Computed values

zinc-blende SiGe (F-43m, #216), interstitial vanadium, an ordered alloy, charge 0, spin 1/2, about C3v symmetry, nucleus: Ge with 4 Si at 2.38 to 2.40 Å, 4.91 Å from the atom with the most spin by DD-PBE0 on HSE06 geometries (remark: the ground state is unsure; the isotropic part lacks core polarization) => isotropic ⁷³Ge hyperfine constant -23.6 MHz, uniaxial part (A∥ − A_iso)/2 of the Ge-73 hyperfine tensor -1.76 MHz
diamond-cubic germanium, H_{i}–V_{Ge} complex, at the measured lattice, charge -2, spin 1/2, about Cs symmetry, nucleus: Ge with 4 Ge at 2.45 to 2.49 Å, 4.31 Å from the atom with the most spin, mean of 2 alike by HSE06 (remark: probably depends on the cell's size; sensitive to the k-mesh; the isotropic part lacks core polarization) => isotropic ⁷³Ge hyperfine constant -9.30 MHz, uniaxial part (A∥ − A_iso)/2 of the Ge-73 hyperfine tensor -2.17 MHz
rutile germania, Rh_{Ge} defect, charge +1, spin 1, about D2h symmetry, nucleus: Ge with 6 O at 1.85 to 1.91 Å, 2.93 Å from the atom with the most spin, mean of 2 alike by DD-PBE0 on HSE06 geometries (remark: the isotropic part lacks core polarization) => isotropic ⁷³Ge hyperfine constant 3.21 MHz, uniaxial part (A∥ − A_iso)/2 of the Ge-73 hyperfine tensor -0.05 MHz